| Compound | System | Theory | Remark | Result |
|---|---|---|---|---|
| amorphous SiO2 with 4.1 OH per nm² | Mo(CO)6 adsorbed on a full inhibitor layer of CF3COOH (bound by CF3COOH + OH* → C2O2F3* + H2O; 3.4 per nm²), 1.45 nm² cell, gas at 10 Pa | transition-state theory on optB88-vdW//r²SCAN+rVV10 | not checked against measurements; one patch of a glass that a learned potential made; the slab has a lower form; with estimated vibrations | log10 of the equilibrium fractional coverage by the intact molecule, ignoring reactions (250 °C) -6.2 |
| clean W(110) | bis(ethylbenzene)molybdenum adsorbed on a full inhibitor layer of (dimethylamino)trimethylsilane (bound by SiMe3(NMe2) → SiC5H14N* + ½ H2; 2.0 per nm²), 1.48 nm² cell, gas at 10 Pa | transition-state theory on rev-vdW-DF2//r²SCAN+rVV10 | not checked against measurements; a structure isn't fully relaxed; with estimated vibrations | log10 of the equilibrium fractional coverage by the intact molecule, ignoring reactions (250 °C) -8.9 |
| bare (100) face of TiN | tricarbonyl(trimethylenemethane)ruthenium adsorbed on a full inhibitor layer of HCOOH (bound by HCOOH → CHO2* + ½ H2; 5.6 per nm²), less one molecule per cell,, 1.78 nm² cell, gas at 10 Pa | transition-state theory on rev-vdW-DF2//r²SCAN+rVV10 | not checked against measurements; with estimated vibrations | log10 of the equilibrium fractional coverage by the intact molecule, ignoring reactions (250 °C) -7.0 |
| NH<sub>2</sub>/NH-terminated amorphous Si<sub>3</sub>N<sub>4</sub> (4.3 NH<sub>2</sub>/nm², 4.3 NH/nm²) | butyl(dimethylamino)dimethylsilane adsorbed, 2.33 nm² cell, gas at 10 Pa | transition-state theory on r²SCAN+rVV10 | not checked against measurements; one patch of a glass that a learned potential made; the slab has a lower form | log10 of the equilibrium fractional coverage by the intact molecule, ignoring reactions (250 °C) -7.7 |
| clean Ru(0001) | dicarbonyl(cyclopentadienyl)cobalt adsorbed on a full inhibitor layer of bis(dimethylamino)dimethylsilane (bound by SiMe2(NMe2)2 → SiC6H17N2* + ½ H2; 1.9 per nm²), 1.57 nm² cell, gas at 10 Pa | transition-state theory on optB88-vdW//r²SCAN+rVV10 | not checked against measurements; it binds more strongly between the inhibitors; with estimated vibrations | log10 of the equilibrium fractional coverage by the intact molecule, ignoring reactions (250 °C) -7.7 |
| amorphous Al<sub>2</sub>O<sub>3</sub> surface with an OH density of 7.2 nm⁻² | MoO2Cl2 adsorbed on a full inhibitor layer of dichlorodimethylsilane (bound by SiMe2Cl2 + H* → SiC2H6Cl* + HCl; 3.6 per nm²), less one molecule per cell,, 1.11 nm² cell, gas at 10 Pa | transition-state theory on HSE06-D3(BJ)//r²SCAN+rVV10 | not checked against measurements; one patch of a glass that a learned potential made; the slab has a lower form; with estimated vibrations | log10 of the equilibrium fractional coverage by the intact molecule, ignoring reactions (400 °C) -7.1 |